DFT results

Within HSE06 on r2SCAN geometries, a Zn atom (neighbours O at 1.93, 1.96 and 2.00 Å; nearest metal Zn at 2.86 Å; 1.95 Å from the defect) at an O vacancy with one H 3.9 Å away (charge 0; as H on metal; the missing O was bonded to 1 In and 3 Zn; the metals nearest to the vacant site are In at 1.9 Å, Zn at 1.9 Å, In at 2.4 Å, In at 2.6 Å and Zn at 3.2 Å) in a-InZnO (In:Zn = 1:2) (remark: a learned potential made the glass; it may ionize in a larger cell; this form is never the stable one in HSE06) is found to have a net s spin on the atom (in its PAW sphere) of 0.047 electrons, a net p spin on the atom (in its PAW sphere) of 0.042 electrons and a net d spin on the atom (in its PAW sphere) of 0.002 electrons.
A Ga atom (neighbours O at 1.80, 1.88 and 1.99 Å; H at 1.79 Å; nearest metal Zn at 2.70 Å; 1.7 Å from the defect) at an O vacancy holding one H (charge 0; as H on metal; the missing O was bonded to 3 Ga; nearest metals Ga at 1.7 Å, Ga at 2.0 Å, Ga at 2.0 Å, Zn at 3.5 Å and Ga at 3.5 Å) in a-GaZnO (Ga:Zn = 2:1) was studied in DFT (r2SCAN) (remark: a learned potential made the glass; this form is never the stable one in HSE06), where its net s spin on the atom (in its PAW sphere) equals 0.027 electrons, its net p spin on the atom (in its PAW sphere) equals 0.031 electrons and its net d spin on the atom (in its PAW sphere) equals 0.012 electrons.
Within HSE06 on r2SCAN geometries, an H atom (neighbours Zn at 1.69 Å (which has 3 O), Zn at 1.77 Å (3 O); nearest O at 2.63 and 2.79 Å) at an O vacancy holding one H (charge 0; as H on metal; the missing O was bonded to 1 Ga and 3 Zn; nearest metals Zn at 1.7 Å, Zn at 1.9 Å, Ga at 2.1 Å, Zn at 2.2 Å and In at 3.4 Å) in InGaZnO4 with an amorphous structure (remark: a learned potential made the glass; it may ionize in a larger cell; this form is never the stable one in HSE06) is found to have a net s spin on the atom (in its PAW sphere) of 0.059 electrons.
Within LAK on r2SCAN geometries, an H atom (neighbours Zn at 1.66 Å (which has 4 O), Zn at 1.91 Å (4 O), In at 2.35 Å (4 O); nearest O at 2.60 and 2.82 Å) at an O vacancy holding one H (charge 0; as H on metal; the missing O was bonded to 2 In and 1 Zn; nearest metals In at 2.1 Å, In at 2.2 Å, Zn at 2.8 Å, In at 3.5 Å and Zn at 3.7 Å) in a-InZnO (In:Zn = 2:1) (remark: a learned potential made the glass; it may ionize in a larger cell; this form is never the stable one in HSE06) is found to have a net s spin on the atom (in its PAW sphere) of 0.009 electrons.
An O atom (neighbours Ga at 2.07 Å (which has 5 O), In at 2.17 Å (6 O), In at 2.20 Å (6 O), In at 2.34 Å (4 O); 4.18 Å from the defect) at an O vacancy holding one H (charge 0; as H on metal; the missing O was bonded to 1 In and 2 Ga; nearest metals In at 2.1 Å, Ga at 2.1 Å, Ga at 2.2 Å, Ga at 3.1 Å and In at 3.4 Å) in a-InGaO (In:Ga = 1:1) was studied in HSE06 on r2SCAN geometries (remark: a learned potential made the glass; this form is never the stable one in HSE06), where its net s spin on the atom (in its PAW sphere) equals 0.010 electrons and its net p spin on the atom (in its PAW sphere) equals 0.055 electrons.
An In atom (neighbours O at 2.09, 2.10, 2.15, 2.16, 2.26 and 2.39 Å; nearest metal In at 3.06 Å; 4.87 Å from the defect) at an O vacancy with one H 2.4 Å away (charge 0; as H on metal; the missing O was bonded to 2 In and 1 Ga; the metals nearest to the vacant site are Ga at 1.7 Å, In at 2.0 Å, In at 2.6 Å, In at 3.1 Å and Ga at 3.5 Å) in a-InGaO (In:Ga = 1:2) was studied in HSE06 on r2SCAN geometries (remark: a learned potential made the glass; this form is never the stable one in HSE06), where its net s spin on the atom (in its PAW sphere) equals 0.004 electrons, its net p spin on the atom (in its PAW sphere) equals 0.002 electrons and its net d spin on the atom (in its PAW sphere) equals 0.000 electrons.
Within LAK on r2SCAN geometries, an O atom (neighbours Zn at 1.90 Å (which has 4 O), Zn at 1.95 Å (4 O), Zn at 1.95 Å (3 O), Zn at 2.11 Å (4 O); 3.54 Å from the defect) at an O vacancy (charge +1; the missing O was bonded to 4 Zn; nearest metals Zn at 1.8 Å, Zn at 2.1 Å, Zn at 3.1 Å, Zn at 3.2 Å and In at 3.4 Å) in amorphous mixed oxide of indium, gallium and zinc in the atomic proportions 1:1:4 (remark: a learned potential made the glass; it may ionize in a larger cell; this form is never the stable one in HSE06) is found to have a net s spin on the atom (in its PAW sphere) of 0.005 electrons and a net p spin on the atom (in its PAW sphere) of 0.046 electrons.
An H atom (neighbours Zn at 1.69 Å (which has 2 O), In at 1.84 Å (4 O); nearest O at 2.78 and 2.79 Å) at an O vacancy holding one H (charge 0; as H on metal; the missing O was bonded to 2 In and 1 Zn; nearest metals Zn at 1.8 Å, In at 2.2 Å, In at 2.3 Å, Zn at 2.9 Å and Ga at 3.5 Å) in amorphous In-Ga-Zn oxide (In:Ga:Zn = 2:1:2) was studied in LAK on r2SCAN geometries (remark: a learned potential made the glass; it may ionize in a larger cell; this form is never the stable one in HSE06), where its net s spin on the atom (in its PAW sphere) equals 0.006 electrons.
A Ga atom (neighbours O at 1.82, 1.83 and 1.84 Å; nearest metal Zn at 2.82 Å; 1.81 Å from the defect) with the most spin in its sphere at an O vacancy with one H 3.4 Å away (charge 0; as H on metal; the missing O was bonded to 1 Ga and 3 Zn; the metals nearest to the vacant site are Zn at 1.8 Å, Ga at 1.8 Å, Zn at 2.9 Å, Zn at 3.4 Å and Zn at 3.4 Å) in amorphous mixed oxide of indium, gallium and zinc in the atomic proportions 1:1:2 was studied in HSE06 on r2SCAN geometries (remark: a learned potential made the glass; this form is never the stable one in HSE06), where its net s spin on the atom (in its PAW sphere) equals 0.054 electrons, its net p spin on the atom (in its PAW sphere) equals 0.087 electrons and its net d spin on the atom (in its PAW sphere) equals 0.016 electrons.
A Zn atom (neighbours O at 1.93 and 1.93 Å; H at 1.66 Å; nearest metal Zn at 2.58 Å; 1.64 Å from the defect) at an O vacancy holding one H (charge 0; as H on metal; the missing O was bonded to 1 In and 3 Zn; nearest metals Zn at 1.6 Å, In at 2.1 Å, Zn at 2.1 Å, Zn at 2.1 Å and Zn at 3.1 Å) in amorphous In-Zn oxide (In:Zn = 1:3) was studied in DFT (r2SCAN) (remark: a learned potential made the glass; it may ionize in a larger cell; this form is never the stable one in HSE06), where its net s spin on the atom (in its PAW sphere) equals 0.023 electrons, its net p spin on the atom (in its PAW sphere) equals 0.041 electrons and its net d spin on the atom (in its PAW sphere) equals 0.013 electrons.
Within LAK on r2SCAN geometries, an In atom (neighbours O at 2.04, 2.07, 2.10 and 2.41 Å; nearest metal Zn at 2.93 Å; 1.41 Å from the defect) at an O vacancy (charge +1; the missing O was bonded to 1 In and 2 Ga; nearest metals In at 1.4 Å, Ga at 2.0 Å, Ga at 2.4 Å, In at 3.3 Å and Zn at 3.5 Å) in amorphous mixed oxide of indium, gallium and zinc in the atomic proportions 2:3:1 (remark: a learned potential made the glass; this form is never the stable one in HSE06) is found to have a net s spin on the atom (in its PAW sphere) of 0.041 electrons, a net p spin on the atom (in its PAW sphere) of 0.051 electrons and a net d spin on the atom (in its PAW sphere) of 0.011 electrons.
Within LAK on r2SCAN geometries, a Ga atom (neighbours O at 1.82, 1.86 and 1.88 Å; nearest metal Ga at 2.67 Å; 2.57 Å from the defect) with the most spin in its sphere at an O vacancy holding one H (charge 0; as H on metal; the missing O was bonded to 2 Ga and 1 Zn; nearest metals Ga at 1.8 Å, Zn at 2.0 Å, Ga at 2.2 Å, Ga at 2.6 Å and Ga at 2.8 Å) in amorphous Ga-Zn oxide (Ga:Zn = 5:1) (remark: a learned potential made the glass; it may ionize in a larger cell; this form is never the stable one in HSE06) is found to have a net s spin on the atom (in its PAW sphere) of 0.091 electrons, a net p spin on the atom (in its PAW sphere) of 0.086 electrons and a net d spin on the atom (in its PAW sphere) of 0.015 electrons.